r2SCAN+rVV10 gives Cs2ScInI6 (cesium scandium indium iodide) (space group P-3m1) a magnetic moment of 0.00 μB per atom.
DFT-PBEsol gives Th2SiP (space group R-3m) a magnetic moment of 0.00 μB per atom.
r2SCAN+rVV10 predicts that SbTeI (space group C2/m) has a magnetic moment of 0.00 μB per atom.
r2SCAN+rVV10 gives CrSeS (space group C2/m) a magnetic moment of 0.00 μB per atom.